Simulation summary

1. Mg2PdB2 in P-6m2: r2SCAN meta-GGA formation energy -0.3 eV per atom
2. AlSeBr in Pmn21: r2SCAN+rVV10 net magnetic moment 0.0 μB per atom
3. PdZr2H2 in I4/mmm: r2SCAN meta-GGA volume 13 Å³ per atom
4. antiperovskite GaNi3N: r2SCAN meta-GGA formation energy -0.2 eV per atom
5. MoLiNaO4 in Imma: GGA-PBEsol static dielectric constant 22
6. SrO in P-6m2: r2SCAN meta-GGA formation energy -2.8 eV per atom [observed: SrO (cubic, Fm-3m): formation enthalpy -604 kJ/mol]
7. Ba2Rh2Si2Bi in I4/mmm: r2SCAN meta-GGA net magnetic moment 0.0 μB per atom
8. LuCuGe in P63mc: GGA-PBEsol phonon-limited resistivity at 300 K along the best direction 17.11 μΩ cm, ratio of the highest to the lowest resistivity by direction 3.16, phonon-limited resistivity at 77 K by Ziman's formula 3.62 μΩ cm, rise of the phonon-limited resistivity with temperature at 300 K 0.36 % per K, Drude lifetime of the electrons at 300 K 38.1 fs, plasma energy in PBEsol 2.41 eV
9. ZrTlTe3 in Pmmn: r2SCAN+rVV10, from the optical spectrum plasma energy of the free electrons 4.01 eV
10. Ni4MgTh in F-43m: r2SCAN meta-GGA theoretical band gap 0.0 eV
11. Ni2Co7Gd3B6 in Cmmm: a learned potential, Reuss's bound at 300 K, on a structure that the potential relaxed and DFT didn't Reuss bulk modulus at 300 K by a learned potential 188.7 GPa
12. Ga2MgSiN4 in I-42m: DD-r2SCANH with spin-orbit coupling theoretical band gap 4.9 eV
13. Bi2LaO3 in P-3m1: r2SCAN+rVV10 density 7.78 g/cm³, cohesive energy 5.05 eV/atom
14. PtCo2CaO6 in Cmcm: r2SCAN, of the electrons alone, at long wavelengths refractive index 2.348, birefringence 0.778
15. NbS2Cl2 in C2/m: r2SCAN+rVV10 Debye mean of the sound speeds 2.27 km/s, highest sound speed in any direction 5.87 km/s, lowest sound speed in any direction 1.41 km/s, acoustic impedance of a polycrystal 13.9 MRayl, least lattice thermal conductivity at 300 K by Cahill's model 0.58 W/(m K)
16. K2BeSnS4 in I-42m: G0W0 from r2SCAN least direct gap by G0W0 from r2SCAN 4.34 eV, excess of the least direct gap over the band gap by G0W0 from r2SCAN 0.04 eV
17. NiPdZn2 in P4/mmm: r2SCAN meta-GGA density 9.63 g/cm³, energy above competing phases 21 meV/atom, cohesive energy 3.33 eV/atom, states at Fermi level 0.29 per eV per atom
18. LaLi2SbTe4 in C2: r2SCAN meta-GGA density 5.16 g/cm³, energy above competing phases 49 meV/atom, cohesive energy 3.37 eV/atom
19. Co2NbP3 in P-6m2: r2SCAN meta-GGA formation energy -0.7 eV per atom
20. TiNa2O3 in P21/c, gap: G0W0: the Bethe-Salpeter equation (on r2SCAN's bands, from G0W0's gap) theoretical photon energy of the first bright exciton (counted from G0W0's gap) 4.43 eV
21. ThRu2P2 in I4/mmm: linear response in PBEsol electron-phonon coupling λ 0.40
22. AuPdW in Pnma: r2SCAN meta-GGA net magnetic moment 0.0 μB per atom
23. PdSi2As2 in P21/c: GGA-PBEsol theoretical band gap 0.0 eV
24. ordered K0.525Na0.475Cl in Imm2: r2SCAN+rVV10 formation energy -2.2 eV per atom
25. Tl4Sr in I4/mmm: r2SCAN meta-GGA volume 31 Å³ per atom
26. V2SrTl4O8 in Pnnm: r2SCAN+rVV10 formation energy -2.1 eV per atom
27. Pt9Pd6P2 in R-3: r2SCAN meta-GGA share of sunlight that a flat surface absorbs 35 %, plasmonic quality −ε1/ε2 at 633 nm 0.39, reflectance at 633 nm 65 %, transmittance of daylight through a film 10 nm thick 20 %, contrast of the reflectance between polarisations at 633 nm 2 points, ratio of the second-greatest to the greatest of the three principal plasma energies 0.99
28. TlC2N3 in Cmcm: optB86b-vdW density 4.46 g/cm³, energy above competing phases 277 meV/atom
29. MoTe in P63/m: r2SCAN+rVV10 density 6.83 g/cm³, energy above competing phases 14 meV/atom, cohesive energy 4.49 eV/atom
30. sofiite (Zn2SeO3Cl2): r2SCAN+D4 lowest optical vibration at Γ 13 cm⁻¹, highest vibration at Γ, with the longitudinal shift 837 cm⁻¹
31. PbSrNa2 in P63/mmc: r2SCAN meta-GGA formation energy -0.3 eV per atom
32. Bi4Ac2KTe2 in P4mm: the learned potential PET-MAD, at its own relaxed structure and not DFT's volume in a learned potential, at its own relaxed structure 38.02 Å³ per atom, formation energy in a learned potential, at its own relaxed structures -0.992 eV per atom, energy above rivals in a learned potential, at its own relaxed structures 56 meV per atom